In the lab, ZnS (F-43m) shows a Young's modulus of 74.5 GPa (Cleartran). In the lab, ZnS (β, F-43m) shows a shear modulus of 31.2 GPa. Within SOGGA, 9R-ZnS (R3m) is found to have a shear modulus (Hill average) of 33.43 GPa, a Young's modulus (Hill average) of 88.14 GPa, an elastic constant C11 of 128.5 GPa, an elastic constant C12 of 62.47 GPa and an elastic constant C13 of 49.12 GPa.

Within SevenNet-0 (machine-learned potential), Sc3TiPd12 (#164) is found to have a shear modulus (Hill average) of 31.98 GPa, a Young's modulus (Hill average) of 89.33 GPa, an elastic constant C11 of 196.4 GPa, an elastic constant C12 of 121.1 GPa, an elastic constant C13 of 115.0 GPa and an elastic constant C33 of 199.6 GPa.

Ti3Rh2NiGa2Al (#38) was studied in SevenNet-0 (machine-learned potential), where its shear modulus (Hill average) equals 29.34 GPa, its Young's modulus (Hill average) equals 82.27 GPa, its Poisson's ratio (Hill average) equals 0.402, its longitudinal speed of sound in a polycrystal equals 4.995 km/s, its transverse speed of sound in a polycrystal equals 2.019 km/s and its elastic Debye temperature equals 277.7 K.

ordered In0.5Al0.5Se (#8) was studied in PBEsol, where its shear modulus (Hill average) equals 15.20 GPa, its Young's modulus (Hill average) equals 37.58 GPa, its Poisson's ratio (Hill average) equals 0.236, its longitudinal speed of sound in a polycrystal equals 3.019 km/s and its transverse speed of sound in a polycrystal equals 1.774 km/s.

NbMoC2 (#174) was studied in PET-OMat-S (machine-learned potential), where its shear modulus (Hill average) equals 171.6 GPa, its Young's modulus (Hill average) equals 434.3 GPa, its highest zone-centre vibration of the computed cell equals 720.8 cm⁻¹, its energy relative to the P-62m order equals -1.769 meV/atom, its Poisson's ratio (Hill average) equals 0.266 and its longitudinal speed of sound in a polycrystal equals 8.202 km/s.

TiNiC2 (#129) was studied in PET-OMat-S (machine-learned potential), where its shear modulus (Hill average) equals 71.23 GPa, its Young's modulus (Hill average) equals 191.3 GPa, its elastic constant C11 equals 283.9 GPa, its elastic constant C12 equals 198.8 GPa, its elastic constant C13 equals 113.8 GPa and its elastic constant C33 equals 407.0 GPa.

LiBiO2 (#11) was studied in MACE-MPA-0+D3(BJ) (machine-learned potential), where its shear modulus (Hill average) equals 25.05 GPa, its Young's modulus (Hill average) equals 62.92 GPa, its Poisson's ratio (Hill average) equals 0.256, its longitudinal speed of sound in a polycrystal equals 3.331 km/s, its transverse speed of sound in a polycrystal equals 1.908 km/s and its elastic Debye temperature equals 256.1 K.

Ir2Co3Rh (#25) was studied in MACE-MPA-0 (machine-learned potential), where its shear modulus (Hill average) equals 132.8 GPa, its Young's modulus (Hill average) equals 340.2 GPa, its Poisson's ratio (Hill average) equals 0.281, its longitudinal speed of sound in a polycrystal equals 5.532 km/s, its transverse speed of sound in a polycrystal equals 3.055 km/s and its elastic Debye temperature equals 432.0 K.

Within PBEsol, CdAl2Te4 (#111) (with the lattice vectors of ZnAl2Te4) is found to have a shear modulus (Hill average) of 18.08 GPa, a Young's modulus (Hill average) of 47.79 GPa, an elastic constant C11 of 62.69 GPa, an elastic constant C12 of 44.46 GPa and an elastic constant C13 of 34.14 GPa.

SrPdF6 (R-3m) was studied in PET-MAD-S 1.6 (machine-learned potential), where its shear modulus (Hill average) equals 24.19 GPa, its Young's modulus (Hill average) equals 64.42 GPa, its elastic constant C11 equals 80.69 GPa, its elastic constant C12 equals 54.80 GPa, its elastic constant C13 equals 41.01 GPa and its elastic constant C33 equals 150.7 GPa.

YTaN2O (#46) was studied in MACE-MPA-0 (machine-learned potential), where its shear modulus (Hill average) equals 101.9 GPa, its Young's modulus (Hill average) equals 259.0 GPa, its energy relative to the P21/c structure equals 44.43 meV/atom, its Poisson's ratio (Hill average) equals 0.271, its longitudinal speed of sound in a polycrystal equals 6.290 km/s and its transverse speed of sound in a polycrystal equals 3.527 km/s.

Within PET-OMAD-S (machine-learned potential), Sr2GaTe4 (#11) is found to have a shear modulus (Hill average) of 14.14 GPa, a Young's modulus (Hill average) of 36.31 GPa, a Poisson's ratio (Hill average) of 0.284, a longitudinal speed of sound in a polycrystal of 2.904 km/s, a transverse speed of sound in a polycrystal of 1.595 km/s and an elastic Debye temperature of 166.3 K.

Sr2Cr3O3S2 (#55) was studied in PET-OMat-S (machine-learned potential), where its shear modulus (Hill average) equals 29.20 GPa, its Young's modulus (Hill average) equals 76.34 GPa, its Poisson's ratio (Hill average) equals 0.307, its longitudinal speed of sound in a polycrystal equals 4.827 km/s, its transverse speed of sound in a polycrystal equals 2.546 km/s and its elastic Debye temperature equals 333.9 K.

Within PET-OMAD-S+D3(BJ) (machine-learned potential), Hf4IrRh3As4 (#215) is found to have a shear modulus (Hill average) of 61.15 GPa, a Young's modulus (Hill average) of 165.3 GPa, an elastic constant C11 of 245.0 GPa, an elastic constant C12 of 155.6 GPa, an elastic constant C44 of 75.42 GPa and a Poisson's ratio (Hill average) of 0.351.

Within PET-MAD-S 1.6 (machine-learned potential), Nb2Zr2CN3 (#166) is found to have a shear modulus (Hill average) of 133.2 GPa, a Young's modulus (Hill average) of 338.6 GPa, an elastic constant C11 of 412.9 GPa, an elastic constant C12 of 152.9 GPa, an elastic constant C13 of 170.1 GPa and an elastic constant C33 of 401.8 GPa.

Hg2CdSTe2 (I-4m2) was studied in PBEsol, where its shear modulus (Hill average) equals 13.27 GPa, its Young's modulus (Hill average) equals 36.34 GPa, its elastic constant C11 equals 71.13 GPa, its elastic constant C12 equals 28.42 GPa, its elastic constant C13 equals 40.44 GPa and its elastic constant C33 equals 55.29 GPa.